First-principles data

a-HfO2 (6.7 OH/nm²), HfCl4 adsorbed on a full inhibitor layer of iodoethane (bound by EtI → C2H5* + I*; 1.7 per nm²), surface cell area 1.19 nm² by r2SCAN+rVV10 (remark: one patch of a glass that a learned potential made) → smallest separation between an Hf atom of the molecule and an I atom of an inhibitor 3.10 angstrom, shortest adsorbate–surface Cl–Hf distance (Cl of the adsorbate, Hf of the surface) 2.59 angstrom, shortest adsorbate–surface Hf–O distance (Hf of the adsorbate, O of the surface) 2.09 angstrom, precursor Hf height above the top non-hydrogen atom of the undisturbed layer -0.6 angstrom, net QTAIM (Bader) charge of the adsorbed species -0.15 e